DFT results

1. Sb2NaTe4 (P3m1): rev-vdW-DF2 near-Fermi-level density of states (DOS, window half-width ≈ 0.2 eV) 0.458 states/eV per atom
2. Pu2Ni (P-62m): PET-OMat-S (machine-learned potential) (remark: not the ground state) lowest ω_opt(Γ) (< 0 if imaginary) 34.95 cm-1